Simulation summary

r2SCAN molecular dynamics run on BN, recoiling N atom, hexagonal BN structure, bonded to 3 B, 192-atom cell at 0 K, at r2SCAN+rVV10's lattice, kicked along [0.16 -1 0.84 0.47], 60° from pointing at a bonded neighbour, on a line that passes 1.0 Å from the N atom 4.2 Å ahead, one trajectory after a recoil of 24.8 eV finished: t(E_pot,max) = 25.5 fs, recoil atom displacement at peak potential energy = 2.81 Å, minimum B–B distance reached in the cell = 2.23 Å, B–N distance of closest approach in the simulation cell = 1.28 Å, minimum N–N distance reached in the cell = 1.48 Å